Computed values

The reaction O-H* + CoCp(CO)2 → O-Co(CO)2* + CpH (first ligand exchange) on α-cristobalite SiO₂(101) terminated by 4.9 non-geminal single silanol groups per nm² (surface cell area 1.63 nm²) was studied in transition-state theory on r2SCAN+rVV10 (remark: this method missed its lab check on barriers; a spin crossing wasn't calculated; the products lie above the transition state), where its log10 of the surface reaction rate constant in s⁻¹, starting from the adsorbed state, at 100 °C equals -11.9, its log10 of the surface reaction rate constant in s⁻¹, starting from the adsorbed state, at 200 °C equals -6.8, its log10 of the surface reaction rate constant in s⁻¹, starting from the adsorbed state, at 300 °C equals -3.5 and its log10 of the surface reaction rate constant in s⁻¹, starting from the adsorbed state, at 400 °C equals -1.1.